Within GGA-PBEsol, the band of the Si-O stretch of OH bonded to Si (mixed with the motion of the slab's own bonds; bend of OH bonded to Si; one mode per cell) at the reacting site before the step O-Hf(C5H5)(NMe2)(OH)* + H2O → O-Hf(C5H5)(OH)2* + HNMe2 (earlier: HfCp(NMe2)3 binds at O-H and loses NMe2 as HNMe2, then H2O replaces the grafted group's NMe2 with OH, releasing HNMe2) on α-cristobalite SiO2(101) with a single-silanol density of 4.9 nm⁻² (in-plane cell area of 1.6 nm²) is found to have an avg. bond length (stretching bonds) of 1.641 angstrom. Fe diffusion by exchange with a vacancy in cubic CoSi2 (space group Fm-3m, No. 225) (substituting for Co, as a complex with a vacant Co site) was studied in optB86b-vdW on r2SCAN geometries (remark: not checked against measurements), where its solute–vacancy binding energy (positive = attractive) equals 0.07 eV. Within r2SCAN-D4//rev-vdW-DF2, solid Fe(C7H5Cl2)(C5H5) (C7H5Cl2 has SMILES ClC(Cl)=C[c-]1cccc1) (molecular crystal, space group P21/c, 4 formula units per primitive cell) (remark: the same calculation in rev-vdW-DF2 missed its lab check on differences between like compounds; melting and decomposition are ignored; this method overstates metal-organics' vapor pressures, on average over tenfold) is found to have a log₁₀[p_vap(25 °C)/Pa] of 0.8, a log₁₀[p_vap(50 °C)/Pa] of 2.0, a log₁₀[p_vap(100 °C)/Pa] of 4.0, a log₁₀[p_vap(150 °C)/Pa] of 5.4 and a T_sub at a vapor pressure of 1 Torr of 326 K. Within PBEsol ΔSCF on r2SCAN+rVV10 geometries, a C atom (in C4H10GaO; bonded to 2 H, C and Ga) of the adsorbed product of the step O-GaEt2* + N2O → O-GaEt(OEt)* + N2 (earlier: GaEt3 binds at O-H and loses Et as C2H6) on hydroxylated β-Ga2O3(010) surface with 5.8 terminal and 5.8 bridging OH groups per nm² (0.73 nm⁻² coverage) (remark: its lab check passed, but had no case like this; the product may have lower forms) is found to have a C 1s BE (vs. E_vac of the adsorbate-free surface, one-point calibration to experiment) of 289.70 eV. CH3CCH* dissociation to CH2CCH* + H* on the RuAl(110) surface exposing both Al and Ru was studied in harmonic transition-state theory on r2SCAN+rVV10//rev-vdW-DF2 (remark: the same calculation in rev-vdW-DF2 missed its lab check on barriers; the slab's lower magnetic state isn't used), where its log10(k_1/s⁻¹), forward step, T = 200 °C equals 5.2, its log10(k_1/s⁻¹), forward step, T = 300 °C equals 6.6, its log10(k_1/s⁻¹), forward step, T = 400 °C equals 7.6, its 300 °C reverse rate constant per site at unit coverages, log10(k/s⁻¹) equals 7.8 and its log10 of the reaction probability per incident gas molecule at 300 °C equals 0.0. An N atom (bonded to 2 C, and to Hf of the surface) of intact adsorbed pyridine on fluorinated monoclinic HfO2(001) surface with 7.6 bridging F atoms per nm² (0.95 nm⁻² coverage) was studied in PBEsol ΔSCF on r2SCAN+rVV10 geometries (remark: its lab check passed, but had no case like this; one of several forms of this termination; the surface is metastable, as it has a lower form), where its N 1s BE (vs. E_vac of the adsorbate-free surface, one-point calibration to experiment) equals 405.62 eV. the prereaction complex for the insertion Ta(CH3)3Cl2(g) + SiF2(g) → Ta(SiClF2)(CH3)3Cl(g) (calculated as a singlet) was studied in r2SCAN-D4//ωB97X-D3(BJ) (remark: not checked against measurements), where its relative enthalpy ΔH at 298 K (isolated reactants taken as zero) equals -19.6 kJ mol⁻¹. An O atom (neighbours Ga at 1.87 Å (which has 4 O), Ga at 1.88 Å (4 O), Ga at 1.92 Å (4 O); 2.9 Å from the defect) at an O vacancy (charge 0; the missing O was bonded to 1 In and 2 Ga; nearest metals Ga at 1.6 Å, In at 1.7 Å, Ga at 2.8 Å, Ga at 3.2 Å and Ga at 3.6 Å) in amorphous InGaZnO_x (In/Ga/Zn molar ratio 2/3/1) was studied in HSE06 on r2SCAN geometries (remark: such values missed their lab check; a learned potential made the glass; includes a lasting rearrangement of the glass), where its ¹⁷O C_Q equals 4.11 MHz and its asymmetry parameter of the nuclear quadrupole interaction equals 0.05. The reaction AlCl3* + TMEDA(g) → AlCl3(TMEDA)* (TMEDA = tetramethylethylenediamine) at a top Al atom (originally bonded to 3 O) on a-Al2O3 surface, no adsorbates (surface area of 1.11 nm² per cell) was studied in RPBE//r2SCAN+rVV10 (remark: not checked against measurements; a state may be metastable; crowded by its periodic images; one patch of a glass that a learned potential made), where its ligand uptake energy (negative = exothermic) equals 0.84 eV. the reaction Ir(hfac)(a) + H(a) → Ir(a) + Hhfac(a) on Ir(111) (Hhfac: hexafluoroacetylacetone (enol), hfac: hexafluoroacetylacetonate) was studied in rev-vdW-DF2 (remark: this method missed its lab check; only an estimate, as no saddle converged), where its activation barrier with respect to the separately adsorbed reactants equals 1.36 eV. An interstitial O atom paired with a Si-on-C antisite defect in 4H-SiC (4H polytype, charge -1, spin 1/2, on the hexagonal site of C, about Cs symmetry, nucleus: Si with 4 C at 1.88 to 1.89 Å, 4.89 Å from the atom with the most spin) was studied in HSE (remark: this charge is never the stable one; the isotropic part lacks core polarization), where its isotropic hyperfine constant a(²⁹Si) equals -26.2 MHz and its axial spin-dipolar term b of the ²⁹Si A-tensor (A∥ = a_iso + 2b) equals -2.21 MHz. A Ga atom (bonded to 5 O; to 4 O without the defect; 3.65 Å from the defect) at interstitial H (charge -1; as H on metal; nearest metals Zn at 1.6 Å, Zn at 1.7 Å, Ga at 2.5 Å, Zn at 2.5 Å and Ga at 3.0 Å) in amorphous In-Ga-Zn oxide (In:Ga:Zn = 2:1:3) was studied in LAK on r2SCAN geometries (remark: such values missed their lab check; a learned potential made the glass; usually not the lowest form at this charge), where its C_Q(⁷¹Ga) equals 8.1 MHz. the SiHI3* → SiI3* + H* step on ZrSi2(021) with Si termination and axes c < a < b was studied in RPBE//rev-vdW-DF2 (remark: the path may rise further; only an estimate, as no saddle converged; the top lies below the separated reactants or products), where its apparent activation energy relative to the gas-phase reactant equals 0.45 eV. Zr at the coherent interface of Cu(111) with two sheets of h-BN (one solute atom per 0.66 nm², matched at 1:1 surface cells, rotated by 0°, BN strained by 0.7% and 0.7%) was studied in r2SCAN+rVV10 (remark: the same calculation in r2SCAN missed its lab check; an idealized interface, with no sites tried inside the BN; includes a transfer of charge that parted faces wouldn't have), where its Rice-Wang embrittlement energy per solute atom, signed negative for embrittlers and positive for cohesion enhancers, solute ending up on the BN fracture surface equals 4.88 eV and its change in work of separation per unit area, solute on the BN fracture surface equals 1.19 J m⁻². An Al atom (bonded to 2 C and Cl, and to Ge of the surface) of intact adsorbed AlMe2Cl on pristine p(2×2)-reconstructed Ge(100) with buckled dimers (0.78 nm⁻² coverage) was studied in r2SCAN on r2SCAN+rVV10 geometries (remark: at best metastable, as a reacted form is lower), where its Bader effective charge of aluminum in the ground state equals 2.20 e, its Bader charge on core-ionised Al, counting the hole's positive charge equals 1.83 e and its gain in QTAIM electron population of the adsorbate due to the core hole (exaggerates the charge transfer) equals 0.77. interstitial O near the interface of amorphous SiO2 on amorphous InGaZnO4 (4.7 Å into the amorphous InGaZnO4 from interface 1, bonded to 1 Ga + 1 In + 1 O at charge +2, bonded to 2 Ga + 2 In at charge -2) was studied in HSE (remark: one site in one model), where its net spin magnetic moment in charge state -2 equals 0.00 μ_B, its shortest interatomic distance from the O atom to a bonded neighbour, Ga, charge state -2 equals 1.915 angstrom and its atomic charge of O in the intrinsic atomic orbital basis, charge state -2 equals -0.77 e. Within HSE06 on r2SCAN geometries, an O atom (bonded to 3 In and 1 Ga; 3.94 Å from the defect) at interstitial H (charge -1; as H on metal; nearest metals In at 1.8 Å, In at 2.0 Å, Ga at 3.2 Å, Zn at 3.3 Å and Ga at 3.5 Å) in amorphous In-Ga-Zn oxide (In:Ga:Zn = 3:1:1) (remark: such values missed their lab check; a learned potential made the glass; usually not the lowest form at this charge) is found to have a ¹⁷O C_Q of -3.45 MHz. Within r2SCAN with HSE06 band edges + a hydrogenic model with r2SCAN's band mass, Se on P's site in zinc-blende AlP (space group F-43m) (remark: this method missed its lab check) is found to have a transition level ε(+1/0) measured from the VBM of 2.23 eV and a transition level ε(+1/0) measured down from the CBM of 0.05 eV. Within harmonic transition-state theory on RPBE//rev-vdW-DF2, the reaction Si3H8* → SiH3SiH2* + SiH3* on Ru/Si-terminated CsCl-type RuSi(110) precovered with 7.2 Cl per nm² (0.97 nm² cell) (remark: the surface itself rearranges; an adsorbate has partly split; the layer rearranges into a higher form than its reference, and a lower one may exist; only an estimate, as no saddle converged) is found to have a 300 °C reverse rate constant per site at unit coverages, log10(k/s⁻¹) of 9.6. A Zn atom (bonded to 4 O at 1.91 to 2.04 Å) in amorphous GaZnO_x (Ga/Zn = 5/1) (pristine, quenched model 4) was studied in HSE06 on r2SCAN geometries (remark: such values missed their lab check; a learned potential made the glass), where its ⁶⁷Zn quadrupole coupling C_Q (eQV_zz/h) equals 37.5 MHz. Within DD-RSH-CAM, an interstitial Co atom in tetragonal perovskite PbTiO3 (remark: a lower state may be missing; less sure for a partly filled d or f shell; this method missed its lab check) is found to have a transition level ε(+1/-1) measured from the VBM of 3.07 eV and a transition level ε(+1/-1) measured down from the CBM of 0.79 eV. an O vacancy with added 2 F near the interface of monoclinic HfO2(001) on amorphous SiO2 (0.8 Å into the monoclinic HfO2 from interface 2) was studied in r²SCAN (remark: one site in one model; shallow levels aren't counted), where its stable charge across the gap of monoclinic HfO2 equals 0.00 e. aqueous-phase scission of the germanium–oxygen bond in Ge(OH)-OGeOH (a molecular model for GeO) by the OH⁻ ion (3 additional explicit H₂O, etchant at 1 mol L⁻¹, associative reaction path) was studied in LC-ωPBE-D3(BJ)/SMD//B3LYP-D4 (remark: this method missed its lab check), where its Gibbs free energy of the product complex relative to the separated reactants at 25 °C equals -48.2 kJ mol⁻¹. Within HSE06 + one-dimensional multiphonon theory, Cr on Sn's site in rutile SnO2 (space group P42/mnm) (net spin 2 μB at charge 0 and 3 μB at charge -1) (remark: other routes probably dominate; such values missed their lab check badly, and real capture can be far faster) is found to have an electron capture cross-section σ_n at 300 K via direct multiphonon emission, defect charge q = 0 before capture of 2.9e-19 cm², an electron capture cross-section σ_n at 150 K via direct multiphonon emission, defect charge q = 0 before capture of 3.9e-19 cm², an electron capture cross-section σ_n at 450 K via direct multiphonon emission, defect charge q = 0 before capture of 2.6e-19 cm², a C_n (300 K, direct multiphonon capture, defect charge q = 0 before capture) of 7.2e-12 cm³/s, an apparent activation energy for thermally activated electron capture, from σ_n(T) near 300 K, capture at charge 0 of -0.01 eV and a σ_p(T = 300 K) for direct multiphonon capture of a hole at a defect of charge -1 of 1.9e-15 cm².